Calculations on a C atom (bonded to H, O and 2 C) of intact adsorbed GaMe2(OiPr) on hydroxylated α-cristobalite SiO2(101) (single silanols, 4.9 OH/nm²) (adsorbed at a surface density of 0.61 × 10¹⁴ per cm²) with HSE06 ΔSCF on r2SCAN+rVV10 geometries (remark: not checked against measurements) yield a core-level C 1s binding-energy shift (relative to C bonded to H, O and 2 C in gaseous GaMe2(OiPr)) of 0.23 eV. Calculations on a C atom (in C12H14Hf; bonded to 3 H and C; 1.1 Å above the adsorbate-free surface's top heavy atom) of the adsorbed product of the step O-H* + O-Hf(MeCp)2(OMe)* → (O)2Hf(MeCp)2* + MeOH (earlier: Hf(MeCp)2Me(OMe) binds at O-H and loses Me as CH4) on hydroxylated monoclinic HfO2(-111), with 2.3 terminal OH and 2.3 bridging OH per nm² (coverage 0.76 per nm²) with PBEsol ΔSCF on r2SCAN+rVV10 geometries (remark: not checked against measurements; the product may have lower forms) yield a core-level C 1s binding-energy shift (relative to C bonded to 3 H and C in gaseous Hf(MeCp)2Me(OMe)) of -0.30 eV.